Computed values

glassy Ge–As–Se (44 at.% Ge, 18 at.% As and 38 at.% Se)
functional: r²SCAN with HSE06's shift
remark: a learned potential made the glass; this method failed a lab check: Tauc gap, between like materials
calculated optical band gap (Tauc): 0.671 eV

glassy La-Hf-Y-O-N (cation ratio La:Hf:Y = 74:15:11, N/(N+O) = 0.09)
functional: r²SCAN
remark: a learned potential made the glass
static dielectric constant ε0: 26.6

glassy Ge–Te–Se (34 at.% Ge, 37 at.% Te and 29 at.% Se)
functional: r²SCAN with HSE06's shift
remark: a learned potential made the glass
real part of the refractive index at 1550 nm: 3.678

amorphous Ge15Se45Te40
functional: r²SCAN+rVV10
remark: a learned potential made the glass
material density: 4.897 g/cm^3
E-modulus: 16.0 GPa
average coordination number: 2.38
mean nearest-neighbour bond distance: 2.535 Å
formation energy: -0.0291 eV/atom

melt-quenched amorphous Co–Zr–Si (76 at.% Co, 12 at.% Zr and 12 at.% Si)
functional: r²SCAN
remark: a learned potential made the glass
material density: 8.015 g/cm^3
average coordination number: 12.3
mean nearest-neighbour bond distance: 2.589 Å
formation energy: -0.111 eV/atom

glassy Ge–Sb–Te (13 at.% Ge, 8 at.% Sb and 79 at.% Te)
functional: r²SCAN with HSE06's shift
remark: a learned potential made the glass; this method failed a lab check: Tauc gap, between like materials
calculated optical band gap (Tauc): 0.565 eV

glassy germanium-selenium (40 at.% Ge and 60 at.% Se)
functional: r²SCAN+rVV10
remark: a learned potential made the glass
material density: 4.453 g/cm^3
E-modulus: 22.2 GPa
average coordination number: 2.76
mean nearest-neighbour bond distance: 2.407 Å
formation energy: -0.180 eV/atom

glassy Hf-Zr-O (cation ratio Hf:Zr = 53:47)
functional: r²SCAN+rVV10
remark: a learned potential made the glass
material density: 7.594 g/cm^3
E-modulus: 144 GPa
avg. CN of cations: 6.47
mean nearest-neighbour bond distance: 2.113 Å
formation energy: -3.70 eV/atom

glassy BNH (atomic ratio B:N:H = 39:26:35, 2.630 g/cc)
functional: r²SCAN with HSE06's shift
remark: a learned potential made the glass; this method failed a lab check: refractive index
real part of the refractive index at 633 nm: 2.427

glassy In–As–Sb–S (13 at.% In, 36 at.% As, 20 at.% Sb and 31 at.% S)
functional: r²SCAN with HSE06's shift
remark: a learned potential made the glass
real part of the refractive index at 1550 nm: 4.055

glassy Ti0.42Ta0.28Hf0.2Si0.1Ox
functional: r²SCAN
remark: a learned potential made the glass
static dielectric constant ε0: 18.3

melt-quenched amorphous Fe–Co–Al–Zr (48 at.% Fe, 26 at.% Co, 14 at.% Al and 12 at.% Zr)
functional: r²SCAN
remark: a learned potential made the glass
material density: 7.103 g/cm^3
average coordination number: 12.5
mean nearest-neighbour bond distance: 2.664 Å
formation energy: -0.0507 eV/atom

glassy Ge–Te–Se (42 at.% Ge, 38 at.% Te and 20 at.% Se)
functional: r²SCAN
remark: a learned potential made the glass
static dielectric constant ε0: 21.8

glassy Si–As–Sb–Te–S (11.5 at.% Si, 24 at.% As, 23 at.% Sb, 5.8 at.% Te and 35.7 at.% S)
functional: a learned potential
mass density ρm: 3.841 g/cm^3
atomic number density: 33.98 atoms/nm³
average coordination number: 2.786

glassy Ge–Sb–Se (10 at.% Ge, 22 at.% Sb and 68 at.% Se)
functional: r²SCAN+rVV10
remark: a learned potential made the glass
material density: 4.732 g/cm^3
E-modulus: 16.8 GPa
average coordination number: 2.48
mean nearest-neighbour bond distance: 2.524 Å
formation energy: -0.150 eV/atom

amorphous Si70Ba20La10 oxynitride with 16% N
functional: r²SCAN+rVV10
remark: a learned potential made the glass
material density: 3.759 g/cm^3
E-modulus: 78.3 GPa
avg. CN of cations: 5.01
mean nearest-neighbour bond distance: 2.133 Å
formation energy: -2.84 eV/atom

glassy Si-Al-O-N (cation ratio Si:Al = 73:27, N/(N+O) = 0.44)
functional: r²SCAN+rVV10
remark: a learned potential made the glass
material density: 2.886 g/cm^3
E-modulus: 163 GPa
avg. CN of cations: 4.03
mean nearest-neighbour bond distance: 1.726 Å
formation energy: -2.10 eV/atom

glassy tin indium zinc oxide (Sn0.68In0.18Zn0.14O1.77)
functional: r²SCAN+rVV10
remark: a learned potential made the glass
material density: 6.553 g/cm^3
E-modulus: 123 GPa
avg. CN of cations: 5.71
mean nearest-neighbour bond distance: 2.079 Å
formation energy: -1.74 eV/atom

amorphous Al69La20Mg11 oxynitride with 43% N
functional: r²SCAN with HSE06's shift
remark: a learned potential made the glass
real part of the refractive index at 633 nm: 1.991

glassy Sn0.7Zn0.25Si0.05Ox
functional: r²SCAN with HSE06's shift
remark: a learned potential made the glass
real part of the refractive index at 633 nm: 2.040

glassy Hf0.65Al0.21Nb0.14Ox
functional: r²SCAN
remark: a learned potential made the glass
static dielectric constant ε0: 18.5

glassy YSiOx (Y:Si = 90:10)
functional: r²SCAN+rVV10
remark: a learned potential made the glass
material density: 4.931 g/cm^3
E-modulus: 107 GPa
avg. CN of cations: 5.99
mean nearest-neighbour bond distance: 2.247 Å
formation energy: -3.75 eV/atom

glassy Ge–Sb–Se (12 at.% Ge, 15 at.% Sb and 73 at.% Se)
functional: a learned potential
mass density ρm: 4.531 g/cm^3
atomic number density: 32.24 atoms/nm³

glassy Si0.5B0.41Zr0.09Ox
functional: r²SCAN+rVV10
remark: a learned potential made the glass
material density: 2.344 g/cm^3
E-modulus: 42.5 GPa
avg. CN of cations: 3.70
mean nearest-neighbour bond distance: 1.584 Å
formation energy: -2.85 eV/atom